{"formula": "YbClF", "sg": "P4/nmm, tetragonal", "xc": "r²SCAN", "electrons per atom (filled shells, F 2p)": 5.6, "band centre from the valence band top (filled shells, F 2p) [eV]": -8.44}
{"formula": "Ca3BiP", "sg": "C2/c", "xc": "r²SCAN+rVV10", "electrons per atom (filled shells, Bi 6s)": 1.8, "band centre from the valence band top (filled shells, Bi 6s) [eV]": -9.65, "electrons per atom (filled shells, Bi 6p)": 4.9, "band centre from the valence band top (filled shells, Bi 6p) [eV]": -1.02, "electrons per atom (filled shells, P 3p)": 5.0, "band centre from the valence band top (filled shells, P 3p) [eV]": -1.60}
{"formula": "Np₂O₄F", "sg": "C2/m, monoclinic", "xc": "r²SCAN+U", "electrons per atom (filled shells, Np 6d)": 1.4, "band centre from the Fermi level (filled shells, Np 6d) [eV]": -4.59, "electrons per atom (filled shells, Np 5f)": 3.6, "band centre from the Fermi level (filled shells, Np 5f) [eV]": -1.74, "electrons per atom (filled shells, O 2p)": 4.6, "band centre from the Fermi level (filled shells, O 2p) [eV]": -3.42}
{"formula": "CaScIn", "sg": "Pnma, orthorhombic", "xc": "r²SCAN", "electrons per atom (filled shells, Sc 3d)": 1.7, "band centre from the Fermi level (filled shells, Sc 3d) [eV]": -1.20, "electrons per atom (filled shells, In 5s)": 1.4, "band centre from the Fermi level (filled shells, In 5s) [eV]": -5.64, "electrons per atom (filled shells, In 5p)": 3.4, "band centre from the Fermi level (filled shells, In 5p) [eV]": -1.42}
{"formula": "Ca₂PtCuAl₄", "sg": "Amm2, orthorhombic", "xc": "r²SCAN", "electrons per atom (filled shells, Pt 5d)": 9.1, "band centre from the Fermi level (filled shells, Pt 5d) [eV]": -4.18, "electrons per atom (filled shells, Cu 3d)": 9.7, "band centre from the Fermi level (filled shells, Cu 3d) [eV]": -3.77, "electrons per atom (filled shells, Al 3p)": 2.5, "band centre from the Fermi level (filled shells, Al 3p) [eV]": -2.86}
{"formula": "Ba₂EuAlO₅", "sg": "P2₁, monoclinic", "xc": "r²SCAN", "electrons per atom (filled shells, Ba 5p)": 5.9, "band centre from the valence band top (filled shells, Ba 5p) [eV]": -11.93, "electrons per atom (filled shells, Eu 5d)": 1.3, "band centre from the valence band top (filled shells, Eu 5d) [eV]": -3.03, "electrons per atom (filled shells, Eu 4f)": 6.2, "band centre from the valence band top (filled shells, Eu 4f) [eV]": -1.06}
{"formula": "KRuBr₆", "sg": "F4̄3m, cubic", "xc": "r²SCAN+rVV10", "electrons per atom (filled shells, K 3p)": 6.0, "band centre from the valence band top (filled shells, K 3p) [eV]": -12.63, "electrons per atom (filled shells, Ru 4d)": 6.3, "band centre from the valence band top (filled shells, Ru 4d) [eV]": -3.89, "electrons per atom (filled shells, Br 4p)": 5.3, "band centre from the valence band top (filled shells, Br 4p) [eV]": -1.92}
{"formula": "Pt₂Cu₃", "sg": "R3̄m, rhombohedral", "xc": "r²SCAN", "electrons per atom (filled shells, Pt 5d)": 9.1, "band centre from the Fermi level (filled shells, Pt 5d) [eV]": -3.62, "electrons per atom (filled shells, Cu 3d)": 9.8, "band centre from the Fermi level (filled shells, Cu 3d) [eV]": -2.56}
{"formula": "C₂₄H₁₈N₁₀O₁₀", "sg": "P1̄, triclinic", "xc": "r²SCAN+rVV10", "electrons per atom (filled shells, N 2p)": 2.9, "band centre from the valence band top (filled shells, N 2p) [eV]": -5.42}
{"formula": "Sc6GeSe5", "sg": "C2/m", "xc": "r²SCAN", "electrons per atom (filled shells, Sc 3d)": 1.9, "band centre from the Fermi level (filled shells, Sc 3d) [eV]": -3.19, "electrons per atom (filled shells, Ge 4s)": 1.4, "band centre from the Fermi level (filled shells, Ge 4s) [eV]": -9.21, "electrons per atom (filled shells, Ge 4p)": 3.4, "band centre from the Fermi level (filled shells, Ge 4p) [eV]": -2.54}
{"formula": "MnSbTe", "sg": "P2₁/c, monoclinic", "xc": "r²SCAN+rVV10", "electrons per atom (filled shells, Te 5s)": 1.8, "band centre from the Fermi level (filled shells, Te 5s) [eV]": -11.95, "electrons per atom (filled shells, Te 5p)": 4.5, "band centre from the Fermi level (filled shells, Te 5p) [eV]": -3.52}
{"formula": "FrMnCmSe₃", "sg": "Cmcm, orthorhombic", "xc": "r²SCAN+rVV10", "electrons per atom (filled shells, Mn 3d)": 5.4, "band centre from the valence band top (filled shells, Mn 3d) [eV]": -2.53, "electrons per atom (filled shells, Cm 6d)": 2.0, "electrons per atom (filled shells, Cm 5f)": 7.2, "band centre from the valence band top (filled shells, Cm 5f) [eV]": -2.56, "electrons per atom (filled shells, Se 4p)": 4.8}
{"formula": "Mg6GaSn", "sg": "Amm2", "xc": "r²SCAN", "electrons per atom (filled shells, Sn 5p)": 3.8, "band centre from the Fermi level (filled shells, Sn 5p) [eV]": -3.04}
{"formula": "IrInGa₂", "sg": "Cmcm, orthorhombic", "xc": "r²SCAN", "electrons per atom (filled shells, Ir 5d)": 8.1, "band centre from the Fermi level (filled shells, Ir 5d) [eV]": -3.10, "electrons per atom (filled shells, In 5s)": 1.1, "band centre from the Fermi level (filled shells, In 5s) [eV]": -5.59, "electrons per atom (filled shells, In 5p)": 1.7, "band centre from the Fermi level (filled shells, In 5p) [eV]": -4.47}
{"formula": "dysprosium nickel borocarbide", "sg": "I4/mmm, tetragonal", "xc": "r²SCAN", "electrons per atom (filled shells, Dy 5d)": 2.0, "band centre from the Fermi level (filled shells, Dy 5d) [eV]": -4.08, "electrons per atom (filled shells, Ni 3d)": 8.8, "band centre from the Fermi level (filled shells, Ni 3d) [eV]": -2.61, "electrons per atom (filled shells, B 2p)": 2.6, "band centre from the Fermi level (filled shells, B 2p) [eV]": -4.95}
{"formula": "La₂Co₁₂As₇", "sg": "P6̄, hexagonal", "xc": "r²SCAN", "electrons per atom (filled shells, La 5d)": 2.5, "electrons per atom (filled shells, La 4f)": 0.2, "band centre from the Fermi level (filled shells, La 4f) [eV]": -1.81, "electrons per atom (filled shells, Co 3d)": 7.9, "band centre from the Fermi level (filled shells, Co 3d) [eV]": -1.89, "electrons per atom (filled shells, As 4s)": 1.6}
{"formula": "CmMoO₄Cl", "sg": "Pc, monoclinic", "xc": "r²SCAN", "electrons per atom (filled shells, Cm 6d)": 1.1, "band centre from the valence band top (filled shells, Cm 6d) [eV]": -3.02, "electrons per atom (filled shells, Cm 5f)": 7.1, "band centre from the valence band top (filled shells, Cm 5f) [eV]": -1.00, "electrons per atom (filled shells, Mo 4d)": 3.3, "band centre from the valence band top (filled shells, Mo 4d) [eV]": -4.56}
{"formula": "Y₆AgAu₅", "sg": "Cmmm, orthorhombic", "xc": "r²SCAN", "electrons per atom (filled shells, Y 4d)": 2.1, "band centre from the Fermi level (filled shells, Y 4d) [eV]": -2.50, "electrons per atom (filled shells, Ag 4d)": 9.7, "band centre from the Fermi level (filled shells, Ag 4d) [eV]": -5.26, "electrons per atom (filled shells, Au 5d)": 9.6, "band centre from the Fermi level (filled shells, Au 5d) [eV]": -5.05}
{"formula": "PaSb2", "sg": "P4/nmm", "xc": "r²SCAN+rVV10", "electrons per atom (filled shells, Pa 6d)": 3.1, "electrons per atom (filled shells, Pa 5f)": 1.7, "band centre from the Fermi level (filled shells, Pa 5f) [eV]": -1.19, "electrons per atom (filled shells, Sb 5s)": 1.5, "band centre from the Fermi level (filled shells, Sb 5s) [eV]": -9.48, "electrons per atom (filled shells, Sb 5p)": 3.2}
{"formula": "Na8Bi2Te", "sg": "Immm", "xc": "r²SCAN+rVV10", "electrons per atom (filled shells, Bi 6s)": 1.8, "band centre from the valence band top (filled shells, Bi 6s) [eV]": -9.68, "electrons per atom (filled shells, Bi 6p)": 4.7, "band centre from the valence band top (filled shells, Bi 6p) [eV]": -1.04, "electrons per atom (filled shells, Te 5s)": 1.8, "band centre from the valence band top (filled shells, Te 5s) [eV]": -10.91}
{"formula": "La₅Ga₂Te", "sg": "I4/mcm, tetragonal", "xc": "r²SCAN", "electrons per atom (filled shells, La 5d)": 2.2, "band centre from the Fermi level (filled shells, La 5d) [eV]": -1.58, "electrons per atom (filled shells, La 4f)": 0.1, "band centre from the Fermi level (filled shells, La 4f) [eV]": -1.04, "electrons per atom (filled shells, Ga 4s)": 1.2, "band centre from the Fermi level (filled shells, Ga 4s) [eV]": -5.83}
{"formula": "SrRhBi", "sg": "P2₁/m, monoclinic", "xc": "r²SCAN+rVV10", "electrons per atom (filled shells, Rh 4d)": 8.6, "band centre from the Fermi level (filled shells, Rh 4d) [eV]": -2.10, "electrons per atom (filled shells, Bi 6s)": 1.8, "band centre from the Fermi level (filled shells, Bi 6s) [eV]": -11.03, "electrons per atom (filled shells, Bi 6p)": 3.9, "band centre from the Fermi level (filled shells, Bi 6p) [eV]": -2.53}
{"formula": "Ba5Re3O15Br", "sg": "P63cm", "xc": "r²SCAN", "electrons per atom (filled shells, Br 4p)": 5.8, "band centre from the valence band top (filled shells, Br 4p) [eV]": -0.99}
{"formula": "ZnAlF₅", "sg": "C2/c, monoclinic", "xc": "r²SCAN", "electrons per atom (filled shells, Zn 3d)": 10, "band centre from the valence band top (filled shells, Zn 3d) [eV]": -2.49, "electrons per atom (filled shells, Al 3p)": 0.5, "band centre from the valence band top (filled shells, Al 3p) [eV]": -3.76, "electrons per atom (filled shells, F 2p)": 5.7, "band centre from the valence band top (filled shells, F 2p) [eV]": -2.28}
{"formula": "TiPd₁₂Sn₃", "sg": "P4/mmm, tetragonal", "xc": "r²SCAN", "electrons per atom (filled shells, Sn 5p)": 2.4, "band centre from the Fermi level (filled shells, Sn 5p) [eV]": -4.42}
{"formula": "La5YGa6", "sg": "Cmmm", "xc": "r²SCAN", "electrons per atom (filled shells, La 5d)": 2.2, "band centre from the Fermi level (filled shells, La 5d) [eV]": -1.99, "electrons per atom (filled shells, La 4f)": 0.2, "band centre from the Fermi level (filled shells, La 4f) [eV]": -1.05, "electrons per atom (filled shells, Y 4d)": 1.9, "band centre from the Fermi level (filled shells, Y 4d) [eV]": -2.01}
{"formula": "Zr₄SiTe₅", "sg": "C2/m, monoclinic", "xc": "r²SCAN+rVV10", "electrons per atom (filled shells, Zr 4d)": 3.0, "band centre from the Fermi level (filled shells, Zr 4d) [eV]": -2.63, "electrons per atom (filled shells, Si 3p)": 3.1, "band centre from the Fermi level (filled shells, Si 3p) [eV]": -2.71, "electrons per atom (filled shells, Te 5s)": 1.8, "band centre from the Fermi level (filled shells, Te 5s) [eV]": -11.26}
{"formula": "Ti₃Ni₂IrGa₃", "sg": "P6̄2m, hexagonal", "xc": "r²SCAN", "electrons per atom (filled shells, Ti 3d)": 2.9, "band centre from the Fermi level (filled shells, Ti 3d) [eV]": -2.04, "electrons per atom (filled shells, Ni 3d)": 8.8, "band centre from the Fermi level (filled shells, Ni 3d) [eV]": -2.32, "electrons per atom (filled shells, Ir 5d)": 8.0, "band centre from the Fermi level (filled shells, Ir 5d) [eV]": -3.49}
{"formula": "Ga₂Ti₇O₆", "sg": "C2/m, monoclinic", "xc": "r²SCAN", "electrons per atom (filled shells, Ga 4s)": 1.2, "band centre from the Fermi level (filled shells, Ga 4s) [eV]": -7.21, "electrons per atom (filled shells, Ga 4p)": 2.5, "band centre from the Fermi level (filled shells, Ga 4p) [eV]": -3.00, "electrons per atom (filled shells, Ti 3d)": 2.6, "band centre from the Fermi level (filled shells, Ti 3d) [eV]": -2.94}
{"formula": "C₁₈H₂₄N₁₀O₁₂Zn", "sg": "P1̄, triclinic", "xc": "r²SCAN+rVV10", "electrons per atom (filled shells, N 2p)": 3.3, "band centre from the valence band top (filled shells, N 2p) [eV]": -5.16, "electrons per atom (filled shells, H 1s)": 0.5, "band centre from the valence band top (filled shells, H 1s) [eV]": -6.31}
{"formula": "Na2AgHgF8", "sg": "P-1", "xc": "r²SCAN", "electrons per atom (filled shells, Ag 4d)": 8.9, "band centre from the valence band top (filled shells, Ag 4d) [eV]": -3.49, "electrons per atom (filled shells, Hg 5d)": 9.5, "band centre from the valence band top (filled shells, Hg 5d) [eV]": -5.14, "electrons per atom (filled shells, F 2p)": 5.6, "band centre from the valence band top (filled shells, F 2p) [eV]": -2.49}
{"formula": "Tl₂VF₆", "sg": "C2/m, monoclinic", "xc": "r²SCAN+U", "electrons per atom (filled shells, Tl 6s)": 1.9, "band centre from the valence band top (filled shells, Tl 6s) [eV]": -2.73, "electrons per atom (filled shells, Tl 6p)": 0.4, "band centre from the valence band top (filled shells, Tl 6p) [eV]": -4.51, "electrons per atom (filled shells, V 3d)": 2.7, "band centre from the valence band top (filled shells, V 3d) [eV]": -4.15}